Computed values

Within r2SCAN+rVV10, the reaction CH3* + H* → CH4(g) (recombinative desorption) at two bonded surface atoms (C-CH3 and C-H) on (110) surface of diamond covered with hydrogen except at the reaction site (1.07 nm² cell) (remark: the saddle covers only part of the step) is found to have a Bader charge of the reacting H atom at the transition state of 0.12 e.
Within r2SCAN+rVV10, the etch step *OH + *OH → *O + H2O(g) (H2O forming from OH and a neighbouring OH; once the site has reacted with 2 HBr) on clean rutile SnO$_2$(110) surface (1.29 nm² cell) (remark: sensitive to the slab's thickness; charges from the smooth valence density) is found to have a Bader charge of the reacting H atom at the transition state of 0.63 e.